MoHf4C3N2 in No. 166, O_N, 1 of 6 replaced by DFT-PBEsol -> substitution energy -1.45 eV
WV in No. 74, (001) surface plane, 8.7 Å thin film by DFT (r2SCAN) -> work function 4.91 eV